When ReFePt [#156] is calculated with DFT (LDA) (remark: not the ground state), the density of states within about 0.2 eV of the Fermi energy is 1.108 states/eV per atom, the average vF is 3.673 10⁵ m/s and the largest single-site spin moment (m_max) is 0.000 Bohr magnetons.
We ran DFT (r2SCAN) on NbCoIrSi₂ [#119] and found that its ρ_calc is 9.607 g/cm3, its average nearest-neighbour interatomic distance is 2.410 Å, its a-axis length is 3.736 Å, its lattice constant c is 9.910 Å and its average distance from the Ir site to its 4 nearest neighbors is 2.295 Å.
We ran hybrid DFT (HSE06) on Mo₂RuCu [#65] and found that its formation enthalpy is 0.2 eV/atom.
When CsRbPb₂STe₂ [#8] is calculated with DFT (PBEsol), the volume per atom is 42 Å³/atom.
When NaInS₂ [#156] is calculated with PET-OMat-S (machine-learned potential), the formation enthalpy is -0.8 eV/atom.
When MgGeAsP [I212121] is calculated with DFT (LDA), the B0 is 66 GPa.
When ordered Cd₀.₈Mg₀.₂Se₀.₈Te₀.₂ [#44] is calculated with r2SCAN+rVV10, the average electron effective mass is 0.12 mₑ.
We ran PET-OMat-S (machine-learned potential) on ordered AgCdInTe₀.₅Se₂.₅ [#1] (on the lattice of Ag2Zn2In2TeSe5) (remark: without LO-TO splitting) and found that its highest phonon wavenumber at q = 0 (without LO–TO splitting) is 226 cm-1.
When BaAu [#194] is calculated with vdW-DF3-opt2, the formation enthalpy is -0.6 eV/atom.
When PtAl [#12] is calculated with DFT (r2SCAN), the density of states within about 0.2 eV of the Fermi energy is 0.177 states/eV per atom, the average vF is 8.069 10⁵ m/s, the orientationally averaged unscreened plasma frequency is 4.972 eV, the mean ρ0 × λ over crystal directions is 18.96 10⁻¹⁶ Ω m² and the energy difference ΔE with respect to the P213 phase is 75.37 meV/atom.
We ran MACE-MPA-0 (machine-learned potential) on HfCo2ZnGe2 [P-3m1] and found that its C44 is 57.96 GPa, its polycrystalline Poisson's ratio ν (Hill average) is 0.332, its longitudinal sound speed in the polycrystalline material is 4.640 km s⁻¹, its polycrystalline transverse sound velocity is 2.328 km s⁻¹ and its ΘD (elastic) is 319.7 K.
We ran DFT (PBEsol) on Ga₃SbS₃ [#8] (remark: without LO-TO splitting) and found that its highest phonon wavenumber at q = 0 (without LO–TO splitting) is 380 cm-1.